First-principles data

Formula & Symmetry & Case & Functional & Theoretical E$_{gap}$ at the surface [eV] \\
\hline
monoclinic NaAuS$_{4}$O$_{14}$(010) slab & P2$_{1}$/c, no. 14 & outermost layer O, subsurface O, S and 2 O & r2SCAN meta-GGA & 2.24 \\
monoclinic Ca$_{4}$GaNbO$_{8}$(10$\bar{1}$) slab & P2$_{1}$/c, no. 14 & outermost layer Ca, subsurface O & r2SCAN meta-GGA & 3.90 \\
Ba2FeSbS5 & Pnma & (011) surface, ending in BaS over SbS2 & r2SCAN+rVV10 & 1.33 \\
ilmenite-type NiMnO$_{3}$(01$\bar{1}$2) slab & - & outermost layer O, subsurface O and Ni & r2SCAN+U & 1.53 \\